Calculated properties

| Formula | Symmetry | Functional | Result |
|---|---|---|---|
| Y₂Ni₂In | Cmmm | DFT-r2SCAN | cell volume per atom 20 Å^3/atom |
| Zr₂Ir₃Ga | P6₃/mmc | DFT-r2SCAN | volume-specific absorption cross-section σ_abs/V of a small sphere in H₂O (400–700 nm) 12 μm²/μm³; volume-specific absorption cross-section σ_abs/V of a small sphere in H₂O (700–1350 nm) 3.8 μm²/μm³ |
| SrPd₃Zn₂ | P6/mmm | DFT-r2SCAN | Sr-4d N(E_F) per eV per Sr atom 0.30; Pd-4d N(E_F) per eV per Pd atom 0.11; Zn-3d N(E_F) per eV per Zn atom 0.007 |
| Ba₂PdGa | R3m | r2SCAN+rVV10 | mean atoms-in-molecules (AIM) basin volume for Ba 48.0 Å3; mean atoms-in-molecules (AIM) basin volume for Pd 29.6 Å3; mean atoms-in-molecules (AIM) basin volume for Ga 26.6 Å3 |